Computed values

Calculations on orthorhombic ordered Hf<sub>0.5</sub>Ti<sub>0.5</sub>O<sub>2</sub> in Pmn2<sub>1</sub> (sheared by +2.25% between the [001] and [010] axes) with LDA yield an E(ε) − E(0) of 0.333 meV per atom and a tangential stress of 0.292 GPa.